At the HSE06 level, CdN6 [C2] (remark: without LO-TO splitting) shows a highest optical phonon frequency at Γ of 2238 cm^-1.

According to LDA, ZnSbI [Cmcm] (remark: without LO-TO splitting) has a highest optical phonon frequency at Γ of 236 cm^-1.

At the r2SCAN level, AuSn2 [Pnnm] ((010) in-plane biaxial strain of +4.5%) shows a softest optical mode frequency at q = 0 (negative if unstable) of 39.87 cm^-1.

At the PBEsol level, ZrTi3Si2Ge2 [Pm] (remark: without LO-TO splitting) shows a highest optical phonon frequency at Γ of 397 cm^-1.

At the BEEF-vdW level, Ga7P4Sb3 [R3m] shows an E_f of -0.24 eV per atom.

According to r²SCAN+rVV10, CsRbPtH2 [R3m] has an electron band mass of 0.69 mₑ.

At the r2SCAN level, Fe5Pb [P-3m1] shows an E_f of 0.23 eV per atom.

According to PBEsol, BaPdGe3 [I4mm] (remark: without LO-TO splitting) has a highest optical phonon frequency at Γ of 205 cm^-1.

According to r²SCAN+D3(BJ)-ATM, BaGa2Te4 [P4/nbm] has a computed min. direct gap of 0.844 eV.

At the r²SCAN+D3(BJ)-ATM level, LaGaOSe2 [Pca21] shows a computed bandgap energy of 2.07 eV.

According to PET-OMAD-S (machine-learned potential), Hf2TaC3 [I4/mmm] has an E_f of -0.94 eV per atom.

According to PBEsol, In2BSb3 [I-4m2] has an atomic volume of 28.4 Å3/atom.

According to HSE06, Co3NiAl4 [Im-3m] (remark: doubtful) has an E_f of -0.60 eV per atom.

According to WC, ScInAl2N4 [P2/m] has a computed bandgap energy of 1.84 eV.

According to optB88-vdW, GaAl2Bi3 [Imm2] has a softest optical mode frequency at q = 0 (negative if unstable) of 42.21 cm^-1.

According to HLE17, NaScPb2O6 [R3] has an electron band mass of 0.52 mₑ.